Calculated properties

H-terminated Si(100)-(2×1) (one H per dimer atom) vs. a-SiO2 (4.1 OH/nm²), initial uptake of HfCl4 after the inhibitor (dimethylamino)trimethylsilane (100 Pa; a layer with a one-molecule gap in each cell wherever it stays), precursor supplied at 10 Pa; transition-state theory on HSE06-D3(BJ)//r²SCAN+rVV10 (no better than guessing on published processes) (remark: r2SCAN+rVV10 missed its lab check on sticking probabilities; first steps on ideal surfaces, not a film's selectivity; one patch of a glass that a learned potential made; the limits are for a further step that takes 1 s or no time; the slab has a lower form; this approach missed its lab check on selectivity; uptake on SiO2 may be too high); lower-limit uptake-rate ratio of hydrogen-passivated silicon to SiO2 at 150 °C (log10 scale) -15.4; lower-limit uptake-rate ratio of hydrogen-passivated silicon to SiO2 at 250 °C (log10 scale) -12.5; upper limit of log10 selectivity (ratio of uptake rates) for H-terminated Si over SiO2 at 150 °C -9.7; upper limit of log10 selectivity (ratio of uptake rates) for H-terminated Si over SiO2 at 250 °C -7.9